First-principles data

amorphous HfO2 with 6.7 OH per nm², then modified (added HCl: 5.0 per nm²), recoil ejection of HfCl2 from the surface, 7.127 eV recoil of HfCl2 as a whole along the outward surface normal, 4 Hf-O and 1 Hf-Cl bonds to the surface, Hf 1.85 Å below the highest atom, 1.19 nm² cell, 0 K, single trajectory, departing fragment = kicked atoms plus any ligands still attached, minus any atoms that broke away by r²SCAN molecular dynamics (remark: may be off, as the trajectory didn't conserve energy well; a learned potential made the glass) → local magnetic moment of the ejected fragment (atomic spheres) at 391.3 fs 0.00 Bohr magnetons, local magnetic moment of the ejected fragment (atomic spheres) at 488.8 fs 0.00 Bohr magnetons, local magnetic moment of the ejected fragment (atomic spheres) at 581.8 fs 0.00 Bohr magnetons